Calculated properties

Compound, Symmetry, System, Functional, Remark, Result
orthorhombic tin monosulfide, Pnma, "(100) in-plane biaxial strain of +2%, no out-of-plane cell relaxation", PET-OMAD-S (machine-learned potential), doubtful: it relaxed to a cell whose proportions differ from the given one's by over 8%, energy relative to the unstrained structure 5.555 meV/atom; mean in-plane stress (negative in compression) 1.772 GPa
c-zirconium(IV) nitride, -, +1% equibiaxial strain in (001), DFT-PBEsol, -, energy relative to the unstrained structure 3.081 meV/atom; mean in-plane stress (negative in compression) 4.458 GPa
orthorhombic Si7C, Pmm2, uniaxially strained by -1.2% along [010], PET-MAD-S 1.6 (machine-learned potential), -, energy relative to the unstrained structure 1.579 meV/atom; applied uniaxial stress (σ > 0 for tension) -2.338 GPa
GaS, R-3m, +3.38% shear strain between [1-100] and [0001], r2SCAN+D3(BJ), -, energy relative to the unstrained structure 0.821 meV/atom; shear component of the stress tensor 0.303 GPa
Cd3HgS2Se2, R3m, +1% biaxial strain in the (10-10) plane, PET-MAD-S 1.6 (machine-learned potential), -, energy relative to the unstrained structure 1.271 meV/atom; mean in-plane stress (negative in compression) 0.712 GPa
zinc oxide (ZnO), -, sheared by +1.5% between the [1-100] and [11-20] axes, BLYP, -, energy relative to the unstrained structure 0.452 meV/atom; shear component of the stress tensor 0.717 GPa
Hg2GeSiAs4, I-4, +2% uniaxial strain along [001], SOGGA, -, energy relative to the unstrained structure 1.461 meV/atom; applied uniaxial stress (σ > 0 for tension) 1.008 GPa
rhombohedral ordered Ga0.5Al0.5Sb, R3m, +2.4% equibiaxial strain in (0001), DFT-r2SCAN, -, energy relative to the unstrained structure 12.28 meV/atom; mean in-plane stress (negative in compression) 2.732 GPa
Rb2TeO2F4, I4/m, -1.6% uniaxial strain along [001], DFT-PBEsol, -, energy relative to the unstrained structure 0.290 meV/atom; applied uniaxial stress (σ > 0 for tension) -0.298 GPa
Sr2PdCu, R3m, "-3% biaxial strain in the (11-20) plane, other dimensions held", CHGNet 0.3.0 (machine-learned potential), -, energy relative to the unstrained structure 8.555 meV/atom; mean in-plane stress (negative in compression) -1.558 GPa
orthorhombic CdZn2S2Se, C222, "(001) in-plane biaxial strain of +1.5%, no out-of-plane cell relaxation", DFT-PBEsol, -, energy relative to the unstrained structure 4.336 meV/atom; mean in-plane stress (negative in compression) 2.274 GPa
berndtite (tin disulfide), P-3m1, -0.8% equibiaxial strain in (10-10), BEEF-vdW, -, energy relative to the unstrained structure 0.722 meV/atom; mean in-plane stress (negative in compression) -0.530 GPa
tetragonal Ag5Al, P4/mmm, "uniaxial ε_[100] = +1.5%, ε⊥ = 0", EAM (force field), -, energy relative to the unstrained structure 1.626 meV/atom; applied uniaxial stress (σ > 0 for tension) 1.955 GPa
trigonal GaInAsSb, P3m1, "(11-20) in-plane biaxial strain of +1.5%, no out-of-plane cell relaxation", PBE0+SOC, -, energy relative to the unstrained structure 5.519 meV/atom; mean in-plane stress (negative in compression) 1.960 GPa
gallium arsenide (GaAs), -, sheared by +2.25% between the [110] and [001] axes, Tersoff (force field), -, energy relative to the unstrained structure 1.398 meV/atom; shear component of the stress tensor 0.881 GPa
zincblende magnesium telluride, -, -1% equibiaxial strain in (111), DFT-r2SCAN, -, energy relative to the unstrained structure 1.314 meV/atom; mean in-plane stress (negative in compression) -0.678 GPa
monoclinic Ba2Cu2Cd2S5, C2/m, uniaxially strained by -1% along [001], DFT-r2SCAN, -, energy relative to the unstrained structure 0.465 meV/atom; applied uniaxial stress (σ > 0 for tension) -0.655 GPa
BaCaNi, P21/m, -1% uniaxial strain along [100], DFT-PBEsol, -, energy relative to the unstrained structure 0.197 meV/atom; applied uniaxial stress (σ > 0 for tension) -0.199 GPa
L12 PtPd3, -, -1% equibiaxial strain in (001), PET-OMat-S (machine-learned potential), -, energy relative to the unstrained structure 1.199 meV/atom; mean in-plane stress (negative in compression) -1.317 GPa
tetragonal Ta2CrIr, P4/mmm, -2.4% equibiaxial strain in (001), PET-OMAD-S (machine-learned potential), -, energy relative to the unstrained structure 13.19 meV/atom; mean in-plane stress (negative in compression) -4.646 GPa
trigonal SbS, P-3m1, sheared by +0.75% between the [11-20] and [0001] axes, vdW-DF-C09, -, energy relative to the unstrained structure 0.138 meV/atom; shear component of the stress tensor 0.274 GPa
rhombohedral HfSi5C6, R3, +1.5% equibiaxial strain in (0001), rMS-RPBEl, -, energy relative to the unstrained structure 7.483 meV/atom; mean in-plane stress (negative in compression) 7.042 GPa
AgAuCl4, C2/c, +1% biaxial strain in the (001) plane, PET-OMAD-S+D3(BJ) (machine-learned potential), -, energy relative to the unstrained structure 0.297 meV/atom; mean in-plane stress (negative in compression) 0.214 GPa
corundum-type indium sulfide, -, +1% equibiaxial strain in (10-10), PET-MAD-S 1.6+D3(BJ) (machine-learned potential), -, energy relative to the unstrained structure 1.612 meV/atom; mean in-plane stress (negative in compression) 1.162 GPa